Simulation summary

compound & space group & functional & remark & total magnetic moment per atom [Bohr magnetons per atom] \\
\hline
Sc2PtAl3 & P63/mmc & r2SCAN meta-GGA & - & 0.17 \\
Sr3Pt17Au5 & R3m & r2SCAN meta-GGA & - & 0.00 \\
K2IrO2 & I4/mmm & r2SCAN meta-GGA & - & 0.60 \\
Mg4Nb2O9 & P-3c1 & HSE06 hybrid DFT & - & 0.00 \\
CaSi2CN2 & P21 & r2SCAN meta-GGA & - & 0.00 \\
Hg2PdI6 & P-1 & vdW-DF3-opt2 & - & 0.00 \\
YTa3Os2B4 & Pmmm & DFT (PBE) & - & 0.00 \\
K2Li3InTe4 & Ibam & HSEsol & - & 0.00 \\
Sr2CoTcO6 & P-1 & r²SCAN+U & the magnetic order is undecided & 0.20 \\
rubidium hexafluoroscandate & Fm-3m & HSE06 hybrid DFT & - & 0.00 \\
InBr & Cmcm & DFT (PBE) & - & 0.00 \\
Li2Sr2LaN3 & P3m1 & rev-vdW-DF2 & - & 0.00 \\